compound	system	method	remark	result
aqueous reaction H15FSi10 (SMILES F[Si]12[SiH2][SiH]3[SiH2][SiH]([SiH2][SiH]([SiH2]3)[SiH2]1)[SiH2]2) + H2O → H17FOSi10 (SMILES O[Si]1(F)[SiH2][SiH]2[SiH2][SiH]([SiH3])[SiH2][SiH]([SiH2]2)[SiH2]1)	undissociated solutes at 1 mol L⁻¹ in pure water, no explicit solvent molecules	ωB97M-V/SMD//B3LYP-D4	checked against only a few measurements	reaction Gibbs energy Δ_rG at 25 °C -60.0 kJ mol⁻¹; electronic reaction energy -82.3 kJ mol⁻¹
aqueous reaction CH3C(O)OOH + H13FSi9 (SMILES F[Si]12[SiH2][SiH]3[SiH2][SiH]([SiH2][SiH]1[SiH2]3)[SiH2]2) → CH3COOH + H13FOSi9 (SMILES F[Si]12O[SiH2][SiH]3[SiH2][SiH]([SiH2][SiH]1[SiH2]3)[SiH2]2)	undissociated solutes at 1 mol L⁻¹ in pure water, no explicit solvent molecules	r2SCAN-D4/SMD//B3LYP-D4	checked against only a few measurements	reaction Gibbs energy Δ_rG at 25 °C -491.6 kJ mol⁻¹
the aqueous reaction H3PO4 + Si(OH)3(OHf(OH)3) → Si(OH)3(OP(O)(OH)2) + Hf(OH)4	undissociated molecules at 1 mol/L in pure water, no explicit solvent	DLPNO-CCSD(T)/CBS//B3LYP-D4 plus ωB97M-V/SMD solvation	checked against only a few measurements	reaction Gibbs energy Δ_rG at 25 °C 23.4 kJ mol⁻¹
solution-phase reaction CH3C(O)OOH + SiH2(OH)(SiH3) → CH3COOH + SiH2(OH)(OSiH3) (solvent: water)	undissociated solutes at 1 mol L⁻¹ in pure water, no explicit solvent molecules	ωB97M-V/SMD//B3LYP-D4	checked against only a few measurements	reaction Gibbs energy Δ_rG at 25 °C -540.4 kJ mol⁻¹; electronic reaction energy -548.2 kJ mol⁻¹
solution-phase reaction H2O + Si(OH)3(CH2OH) → CH3OH + Si(OH)4 (solvent: water)	undissociated solutes at 1 mol L⁻¹ in pure water, no explicit solvent molecules	LC-ωPBE-D3(BJ)/SMD//B3LYP-D4	checked against only a few measurements	reaction Gibbs energy Δ_rG at 25 °C -114.7 kJ mol⁻¹
solution-phase reaction Si(OH)2(CH3)(NHSiH3) + H2O → Si(OH)3(CH3) + SiH3(NH2) (solvent: water)	undissociated solutes at 1 mol L⁻¹ in pure water, no explicit solvent molecules	ωB97M-V/C-PCM//B3LYP-D4	checked against only a few measurements	reaction Gibbs energy Δ_rG at 25 °C -41.1 kJ mol⁻¹
solution-phase reaction HF + GaCl2(AsH2)(H2O) → AsH3 + GaFCl2(H2O) (solvent: water)	undissociated solutes at 1 mol L⁻¹ in pure water, no explicit solvent molecules	LC-ωPBE-D3(BJ)/SMD//B3LYP-D4	checked against only a few measurements; the continuum hydrates HF too weakly	reaction Gibbs energy Δ_rG at 25 °C -33.2 kJ mol⁻¹
the aqueous reaction HCl + SiH2(GeH3)2 → SiH2Cl(GeH3) + GeH4	undissociated molecules at 1 mol/L in pure water, no explicit solvent	PBE0-D3(BJ)/SMD//B3LYP-D4	checked against only a few measurements	reaction Gibbs energy Δ_rG at 25 °C -58.9 kJ mol⁻¹
reaction H3PO4 + Si(OH)3(OHf(OH)3) → P(O)(OH)2(OHf(OH)3) + Si(OH)4 in water	undissociated solutes at 1 mol L⁻¹ in pure water, no explicit solvent molecules	ωB97M-V/C-PCM//B3LYP-D4	checked against only a few measurements	reaction Gibbs energy Δ_rG at 25 °C 4.0 kJ mol⁻¹
solution-phase reaction Si(OH)2(CH3)(OSiH3) + H2O → CH4 + Si(OH)3(OSiH3) (solvent: water)	undissociated solutes at 1 mol L⁻¹ in pure water, no explicit solvent molecules	ωB97M-V/C-PCM//B3LYP-D4	checked against only a few measurements	reaction Gibbs energy Δ_rG at 25 °C -107.3 kJ mol⁻¹
solution-phase reaction HCl + Si(OH)2(GeH3)2 → SiCl(OH)2(GeH3) + GeH4 (solvent: water)	undissociated solutes at 1 mol L⁻¹ in pure water, no explicit solvent molecules	LC-ωPBE-D3(BJ)/SMD//B3LYP-D4	checked against only a few measurements	reaction Gibbs energy Δ_rG at 25 °C -97.6 kJ mol⁻¹
the aqueous reaction H3PO4 + SiH(SiH3)3 → P(O)(OH)2(OSiH(SiH3)2) + SiH4	undissociated molecules at 1 mol/L in pure water, no explicit solvent	PBE0-D3(BJ)/SMD//B3LYP-D4	checked against only a few measurements	reaction Gibbs energy Δ_rG at 25 °C -37.0 kJ mol⁻¹